Simulation summary

Formula; Symmetry; Case; Functional; Remark; m_e* [m_0]
Mo2S3Se; -; nanosheet, +1.6% biaxial strain in its plane; GLLB-SC; -; 0.42
KO6ScTi2; No. 225; -; LDA; -; 0.52
LaPb2TaO6; C2/m; -2.4% biaxial strain in the (001) plane; GGA-PBEsol; -; 0.37
germanium(IV) selenide; No. 43; +2.25% biaxial strain in the (001) plane; r²SCAN; -; 4.55
Na2O4SnSr; No. 187; -; GGA-PBE; -; 0.44
MgO5Zn4; No. 119; +2% biaxial strain in the (110) plane; GGA-PBEsol; -; 0.18
CuSbS2; Pnma; +3.6% shear strain between [100] and [001]; GGA-PBEsol; -; 0.62
LiNaNb2O6; No. 146; +1% biaxial strain in the (0001) plane; GGA-PBE; doubtful: the k-points may have missed a band edge, or a crossing of bands; 1.61